DFT results

At the DFT-r2SCAN level, hexagonal Ti2TaNbC4 (space group P63mc) shows a magnetization M of 0.00 μ_B/atom.
According to DFT-HSE06, trigonal SrAs2O6 (space group P-31m) has an E_form of -1.82 eV per atom.
At the r2SCAN+D4 level, tetragonal Ta2Se (space group P4/nmm) shows a rigidity modulus of 43 GPa and a Young's modulus of 110 GPa.
At the DFT-r2SCAN level, hexagonal PtAg2 (space group P63/mmc) shows a rigidity modulus of 48 GPa and a Young's modulus of 130 GPa.
At the r2SCANh level, Lu12AuTa3O26(O2) (space group P2) shows an E_form of -3.35 eV per atom.
According to DFT-r2SCAN, tetragonal Ti2FeCd2 (space group I4/mmm) has a volumetric mass density of 7.28 g/cc, a decomposition energy (negative if stable) of 36 meV per atom, an E_coh of 3.32 eV per atom and a D(E_F) of 0.79 per eV per atom.
At the DFT-r2SCAN level, the (01-12) surface of AlRhF6 (space group R-3) shows a surface formation energy of 0.88 J m⁻².
At the DFT-r2SCAN level, monoclinic Mg2Ti5N8 (space group C2/m) shows an E_form of -1.59 eV per atom.
According to DFT-r2SCAN, triclinic Y3BiO6 (space group P-1) has an ε_∞ of 4.15, a lowest zone-centre optical mode frequency of 75 cm⁻¹ and a highest optical phonon frequency for q → 0 including the nonanalytic term of 627 cm⁻¹.
According to r2SCAN+rVV10, Nb4XeF22 (space group P1) has a volumetric mass density of 3.71 g/cc, a decomposition energy (negative if stable) of 15 meV per atom and an E_coh of 4.77 eV per atom.
According to DFT-HSE06, cubic La3Cu3Sb4 (space group I-43d) has a calculated E_g of 0.53 eV.
According to DFT-r2SCAN, MgIn4SnTe4I3Br (space group P3m1) has a calculated smallest valence-to-conduction band separation at the same k-point of 1.44 eV and a calculated band gap with SOC of 1.27 eV.